1. I/Si(100)-(2×1) with I-Si-Si-I dimers, etch step (*Si)2(*SiI)SiI + HI(g) → (*Si)(*SiI)SiI2 + *SiH (HI breaking the Si-Si back bond), simulation cell of 1.18 nm²: transition-state theory on HSE06-D3(BJ)//r²SCAN+rVV10 with a ωB97M-V cluster correction (remark: r2SCAN+rVV10 missed its lab check on barriers; a lower path may exist; includes the strain of a crowded layer) log10 of the rate of crossing the barrier in s⁻¹ (from the gas at 1 Torr, per free site, 25 °C) -45.0, log10 of the rate of crossing the barrier in s⁻¹ (from the gas at 1 Torr, per free site, 250 °C) -24.6, log10 of the rate of crossing the barrier in s⁻¹ (from the gas at 1 Torr, per free site, 600 °C) -13.7, log10 of the rate constant of crossing the barrier in s⁻¹ (from the adsorbed state, 25 °C) -39.0, log10 of the rate constant of crossing the barrier in s⁻¹ (from the adsorbed state, 250 °C) -17.2, log10 of the rate constant of crossing the barrier in s⁻¹ (from the adsorbed state, 600 °C) -5.7